orthorhombic Ta2Cr4Si5 [Ibam, no. 72] | r²SCAN | plasma frequency: 1.67 eV | rms Fermi velocity: 1.64 ×10⁵ m/s | resistivity times mean free path: 31.2 ×10⁻¹⁶ Ω m² | lowest plasma frequency: 1.22 eV | highest plasma frequency: 2.13 eV | resistivity times mean free path along best axis: 20.5 ×10⁻¹⁶ Ω m²
orthorhombic Cr2Ni3Pt3 [Pmmm, no. 47] | r²SCAN | sizes of spin moments (with spin-orbit coupling, Cr): 2.91 μB | net spin moment (with spin-orbit coupling): 4.54 μB per formula unit